Computed values

formula  space group  system  theory  result
strontium cadmium bromide (SrCd$_2$Br$_6$)  P$\bar{3}$1m, No. 162  (0001) face, against: CdTe  HSE06, with the vacuum from r2SCAN+rVV10  HSE06-calculated ionization energy (IE) 8.07 eV; electron affinity (EA) from the HSE06 hybrid functional 3.86 eV
barium zinc oxide (BaZn$_4$O$_5$)  Cmmm, No. 65  -  DFT (r2SCAN)  total magnetic moment per atom 0.00 μB per atom